Q: What does LAK on r²SCAN geometries give for an In atom (neighbours O at 2.06, 2.07, 2.12, 2.20 and 2.21 Å; nearest metal Ga at 2.92 Å; 2.49 Å from the defect) at an O vacancy holding two H (charge +1; as two H on metals; the missing O was bonded to 2 In and 1 Ga; nearest metals Ga at 1.7 Å, In at 2.0 Å, In at 2.4 Å, Ga at 3.3 Å and Zn at 3.9 Å) in amorphous InGaZnO4 of low density (4.75 g/cm³) (remark: a learned potential made the glass; the structure isn't a minimum in HSE06; this form is never the stable one in HSE06)?
A: The site-projected s spin magnetisation (PAW sphere) is -0.005 electrons, the p contribution to the atom's net spin in its projector augmented-wave (PAW) sphere is -0.003 electrons and the n_d↑ − n_d↓ in the atom's PAW sphere is 0.003 electrons.